Simulation summary

With GGA-PBEsol, we obtain for H on O's site in monoclinic ZrO2 (P21/c) (threefold O site, charge -1) a minimum hydrogen–zirconium separation r_min of 2.08 Å, a separation of hydrogen from its 2nd nearest neighbouring zirconium atom of 2.11 Å, an interatomic distance r(H–Zr) to the 3rd closest Zr atom of 2.16 Å, a minimum hydrogen–oxygen separation r_min of 2.45 Å and a separation of hydrogen from its 2nd nearest neighbouring oxygen atom of 2.55 Å.